r2SCAN meta-GGA gives Y3Co7B2 (space group #166) an Y 4d contribution to N(E_F) in states per eV per Y atom of 0.21, a Co 3d contribution to N(E_F) in states per eV per Co atom of 0.40 and a B 2p contribution to N(E_F) in states per eV per B atom of 0.099. r2SCAN meta-GGA predicts that Pt2Sb (space group #36) has a DOS at the Fermi level of 0.46 per eV per atom. r²SCAN+rVV10 predicts that Rb2NiP2 (space group Cmcm) has a conduction-band effective mass of 1.10 mₑ. r2SCAN meta-GGA predicts that Fe3Pd3Pt2 (space group Cmmm) has a ρλ figure of merit along the worst transport axis of 12.2 ×10⁻¹⁶ Ω m² and a transport spin polarization P_t of 58 %. r2SCAN meta-GGA gives BaAg4Cu3F12 (space group #204) a net magnetization of 0.15 μB per atom. r2SCAN meta-GGA predicts that HfGe (space group #194) has a Re ε_r at 633 nm wavelength of 4.0 and an imaginary relative permittivity (2nk) at 633 nm of 18. r²SCAN+U predicts that BaFe2(PO4)2 (space group #1) has a band gap pressure coefficient of -11.1 meV/GPa, a calculated dE_g/d ln V of 0.73 eV, a calculated slope of the minimum direct gap vs. ln(V/V_0) of 0.73 eV, a volume dependence of the magnetic moment, ∂ln m/∂ln V of 0.01 and a bulk modulus under hydrostatic loading of 65.8 GPa. r²SCAN+U gives SrNpTiO6 (space group #163) a cell volume per atom of 14.8 Å^3/atom. r2SCAN meta-GGA predicts that BaAg2In10 (space group Fmmm) has an unscreened Drude plasma energy of 4.93 eV, a minimum unscreened plasma energy over polarizations of 4.44 eV, an energy of the lowest plasmon mode of 10.50 eV, a plasmonic FOM (−Re ε/Im ε) at 633 nm of 1.0, a percentage of solar radiation absorbed by an opaque slab of 21 % and a T_vis of a 10 nm film of 15 %. r²SCAN+rVV10 gives Sn2S3 (space group #11) a m*_DOS,h of 0.69 mₑ, a 300 K effective density of valence-band states N_V of 1.4e+19 per cm³ and a ΔE(VB1–VB2) of 0.39 eV. r2SCAN meta-GGA gives La2NbO5 (space group Pnma) an on-site magnetic moment m_Nb of 0.28 Bohr magnetons. r2SCAN meta-GGA gives Ho3(SeO3)4F (space group P63mc) a Pugh's ductility index (B/G) of 1.71, a longitudinal speed of sound of 4.37 km/s, a transverse wave speed c_T of 2.50 km/s, a mean acoustic wave velocity of 2.78 km/s, a Debye temperature θ_D of 332 K and a κ_ph,min of 0.84 W/mK.